DFT results

- Ti3B4 (Immm, No. 71), dilute P solute: DFT-r2SCAN P solution energy E_sol -1.77 eV, phosphorus solution energy E_sol at saturation 1.32 eV, P-induced volume change per dopant atom 5.7 Å^3